gas-phase reaction SiH3(SiCl3) → SiH2 + SiHCl3 by CCSD(T)//PBE0-D3(BJ) → ΔH$_{rxn}$ at 298 K 223.7 kJ mol⁻¹
gas-phase reaction ZrCl3(NHtBu) → ZrCl3(NH2) + Me2C=CH2 by PBE0-D3(BJ) (remark: not checked against measurements) → ΔH$_{rxn}$ at 298 K 84.9 kJ mol⁻¹, entropy change of the reaction at 298 K and 1 bar 202 J/(mol K)
formation of Rh(CO)$_2$ and HCl from RhCl(CO)$_2$ and a free H atom via gas-phase abstraction by PW6B95-D3(BJ)//ωB97X-D3(BJ) (remark: the same calculation in ωB97M-V missed its lab check on transition metals' reaction enthalpies) → Δ$_r$H(298 K) -76.9 kJ mol⁻¹
gas-phase reaction Al(acac)(CH3)2 → Al(CH3C(O)CHC(CH2)O)(CH3) + CH4, acac: acetylacetonate by PBE0-D3(BJ) (remark: the same calculation in ωB97M-V missed its lab check) → Δ$_r$H(298 K) 104.3 kJ mol⁻¹, Δ$_r$S(298 K, 1 bar) 131 J/(mol K)
gas-phase ligand exchange Ta((CH3)3CN)(N(CH3)2)3 + AlH3 → TaH((CH3)3CN)(N(CH3)2)2 + AlH2(N(CH3)2) by ωB97M-V//ωB97X-D3(BJ) (remark: not checked against measurements) → Δ$_r$H(298 K) -9.5 kJ mol⁻¹, molar Gibbs energy change on reaction at 100 °C and a pressure of 1 bar -26.1 kJ mol⁻¹, molar Gibbs energy change on reaction at 200 °C and a pressure of 1 bar -31.2 kJ mol⁻¹, molar Gibbs energy change on reaction at 300 °C and a pressure of 1 bar -36.4 kJ mol⁻¹, molar Gibbs energy change on reaction at 400 °C and a pressure of 1 bar -41.6 kJ mol⁻¹
gas-phase reaction between RuCl₂(CO)₃ and SiH₃ yielding RuCl(CO)₃ and SiH₃Cl by abstraction by CCSD(T)//ωB97X-D3(BJ) (remark: the same calculation in ωB97M-V missed its lab check on transition metals' reaction enthalpies) → Δ$_r$H(298 K) -158.6 kJ mol⁻¹
gas-phase reaction SiBr3N(CH3)2 → CH3NCH2 + SiHBr3 by rev-vdW-DF2//PBE0-D3(BJ) (remark: not checked against measurements) → Δ$_r$H(298 K) 153.0 kJ mol⁻¹
gas-phase reaction cyclo[CH2CHCHCH2CHCHCHCH] → cyclo[CCCH2CHCHCH2CHCH] + H2 by PBE0-D3(BJ) (remark: not checked against measurements) → Δ$_r$H(298 K) 241.1 kJ mol⁻¹, Δ$_r$S(298 K, 1 bar) 133 J/(mol K)
gas-phase reaction As(vinyl)3 → AsH(vinyl)2 + C2H2 by ωB97M-V//PBE0-D3(BJ) (remark: not checked against measurements) → ΔH$_{rxn}$ at 298 K 158.6 kJ mol⁻¹, Gibbs free energy of reaction at 298 K and 1 bar 115 kJ mol⁻¹, Gibbs free energy of reaction at 500 K and 1 bar 84 kJ mol⁻¹, Gibbs free energy of reaction at 700 K and 1 bar 52 kJ mol⁻¹
gas-phase reaction Ir(EtCp)(chd) → Ir(chd) + EtCp, chd: 1,3-cyclohexadiene by r2SCAN+rVV10//PBE0-D3(BJ) (remark: not checked against measurements) → Δ$_r$H(298 K) 494.1 kJ mol⁻¹
gas-phase oxidative addition MoCp2 + CH3OH → MoH(CH3O)Cp2 by r2SCAN-D4//ωB97X-D3(BJ) (remark: the same calculation in ωB97M-V missed its lab check on transition metals' reaction enthalpies) → Δ$_r$H(298 K) -108.3 kJ mol⁻¹
formation of Al(CH$_2$)(CH$_3$)Cl and HCl from Al(CH$_3$)$_2$Cl and a free Cl atom via gas-phase abstraction by CCSD(T)//ωB97X-D3(BJ) → Δ$_r$H(298 K) -16.6 kJ mol⁻¹
gas-phase reaction Ga(NEtMe)3 + H2S → Ga(NEtMe)2(SH) + HNEtMe by PBE0-D3(BJ) (remark: not checked against measurements) → ΔH$_{rxn}$ at 298 K -66.6 kJ mol⁻¹, entropy change of the reaction at 298 K and 1 bar 36 J/(mol K)
homogeneous gas-phase CuCl + CH$_3$ reaction producing a free copper atom plus CH$_3$Cl by PW6B95-D3(BJ)//ωB97X-D3(BJ) (remark: the same calculation in ωB97M-V missed its lab check on transition metals' reaction enthalpies) → Δ$_r$H(298 K) 0.8 kJ mol⁻¹
gas-phase silyl group transfer between TiI₄ and SiHCl₃ producing Ti(SiCl₃)I₃ and HI by ωB97M-V//ωB97X-D3(BJ) (remark: not checked against measurements) → Δ$_r$H(298 K) 132.3 kJ mol⁻¹, molar Gibbs energy change on reaction at 100 °C and a pressure of 1 bar 137.1 kJ mol⁻¹, molar Gibbs energy change on reaction at 200 °C and a pressure of 1 bar 139.1 kJ mol⁻¹, molar Gibbs energy change on reaction at 300 °C and a pressure of 1 bar 141.1 kJ mol⁻¹, molar Gibbs energy change on reaction at 400 °C and a pressure of 1 bar 143.2 kJ mol⁻¹
gas-phase reaction cyclo[C(CH2CH3)(SiI3)CHCHCHCH] → cyclo[C(CH2CH3)(SiI2)CHCHCHCH] + I by RPBE//PBE0-D3(BJ) (remark: not checked against measurements) → Δ$_r$H(298 K) 228.4 kJ mol⁻¹
gas-phase reaction BH2OH → BH2O + H by ωB97M-V//PBE0-D3(BJ) (remark: not checked against measurements) → Δ$_r$H(298 K) 415.7 kJ mol⁻¹
the gas-phase reaction Ru(cyclo[CHCHCHCHN])(EtCp) + Si(NH2)4 → Ru(EtCp)(NH2) + Si(NH2)3(cyclo[NCHCHCHCH]), second reactant: a molecular model of an amino group; surface modeled: silicon nitride by PBE0-D3(BJ)//ωB97X-D3(BJ) (remark: not checked against measurements) → Δ$_r$H(298 K) 188.4 kJ mol⁻¹
the gas-phase ligand exchange Al(N(CH3)2)3 + AlH3 → AlH(N(CH3)2)2 + AlH2(N(CH3)2) by r2SCAN-D4//ωB97X-D3(BJ) (remark: not checked against measurements) → Δ$_r$H(298 K) -25.5 kJ mol⁻¹
gas-phase reaction HfCl4 + Si(OH)(CH3)(OSiH3)2 → Hf(OSi(CH3)(OSiH3)2)Cl3 + HCl, second reactant: a molecular model of a silanol beside a methyl; surface modeled: a low-k organosilicate by PBE0-D3(BJ)//ωB97X-D3(BJ) (remark: not checked against measurements) → Δ$_r$H(298 K) -14.3 kJ mol⁻¹
gas-phase reaction Al(C2H5)2(dmap) → Al(CH3N(CH2)CH2CH(CH3)O)(C2H5) + C2H6, dmap: 1-dimethylamino-2-propoxide by CCSD(T)//PBE0-D3(BJ) (remark: not checked against measurements) → Δ$_r$H(298 K) 96.1 kJ mol⁻¹
formation of IrF$_5$ and HF from IrF$_6$ and a free H atom via gas-phase abstraction by ωB97M-V//ωB97X-D3(BJ) (remark: this method missed its lab check on transition metals' reaction enthalpies; a ground state's spin is unsure; strong spin-orbit coupling is left out) → Δ$_r$H(298 K) -258.7 kJ mol⁻¹, molar Gibbs energy change on reaction at 100 °C and a pressure of 1 bar -285.8 kJ mol⁻¹, molar Gibbs energy change on reaction at 200 °C and a pressure of 1 bar -292.5 kJ mol⁻¹, molar Gibbs energy change on reaction at 300 °C and a pressure of 1 bar -298.9 kJ mol⁻¹, molar Gibbs energy change on reaction at 400 °C and a pressure of 1 bar -305.0 kJ mol⁻¹
gas-phase reaction HfI4 + Si(NH2)4 → Hf(NHSi(NH2)3)I3 + HI, second reactant: a molecular model of an amino group; surface modeled: silicon nitride by PW6B95-D3(BJ)//ωB97X-D3(BJ) (remark: not checked against measurements; the pair has a much lower bound form, so the molecule may stay on the site instead; the new group bends back onto the metal, which a surface may not allow) → Δ$_r$H(298 K) -20.7 kJ mol⁻¹
gas-phase reaction Te(OEt)2 + NH3 → Te(NH2)(OEt) + EtOH by PBE0-D3(BJ) (remark: not checked against measurements) → ΔH$_{rxn}$ at 298 K 6.3 kJ mol⁻¹, entropy change of the reaction at 298 K and 1 bar 36 J/(mol K)
gas-phase addition of H$_2$ to WOCl$_4$ to form WH(OH)Cl$_4$ by CCSD(T)//ωB97X-D3(BJ) (remark: not checked against measurements) → Δ$_r$H(298 K) 94.9 kJ mol⁻¹
ligand-exchange reaction SiH$_3$N(CH$_3$)$_2$(g) + Zn(C$_2$H$_5$)$_2$(g) → SiH$_2$(CH$_2$CH$_3$)(N(CH$_3$)$_2$)(g) + ZnH(C$_2$H$_5$)(g) by PBE0-D3(BJ)//ωB97X-D3(BJ) (remark: not checked against measurements) → Δ$_r$H(298 K) -30.4 kJ mol⁻¹
the gas-phase reaction RuCpEt(CO)2 + H2 → RuCpH(CO)2 + C2H6 by ωB97M-V//PBE0-D3(BJ) (remark: not checked against measurements) → ΔH$_{rxn}$ at 298 K -84.3 kJ mol⁻¹, Gibbs free energy of reaction at 298 K and 1 bar -94 kJ mol⁻¹, Gibbs free energy of reaction at 500 K and 1 bar -101 kJ mol⁻¹, Gibbs free energy of reaction at 700 K and 1 bar -107 kJ mol⁻¹
gas-phase reaction MoO2I → MoO2 + I by RPBE//PBE0-D3(BJ) (remark: not checked against measurements) → Δ$_r$H(298 K) 289.5 kJ mol⁻¹
gas-phase reaction AlH(N(CH3)2)2 → AlH(N(CH3)2)(CH3N) + CH3 by ωB97M-V//PBE0-D3(BJ) (remark: not checked against measurements) → Δ$_r$H(298 K) 360.9 kJ mol⁻¹
gas-phase reaction HF + Si(NH2)(OSiH3)3 → NH3 + SiF(OSiH3)3, second reactant: a molecular model of an amino group on oxide; surface modeled: silicon oxynitride by PW6B95-D3(BJ)//ωB97X-D3(BJ) (remark: not checked against measurements) → Δ$_r$H(298 K) -84.6 kJ mol⁻¹
the gas-phase ligand exchange TiBr4 + AlH3 → TiHBr3 + AlH2Br by PBE0-D3(BJ)//ωB97X-D3(BJ) (remark: not checked against measurements) → Δ$_r$H(298 K) 15.8 kJ mol⁻¹
the gas-phase ligand exchange GaF3 + TiCl4 → GaClF2 + TiCl3F by PW6B95-D3(BJ)//ωB97X-D3(BJ) (remark: not checked against measurements) → Δ$_r$H(298 K) -55.8 kJ mol⁻¹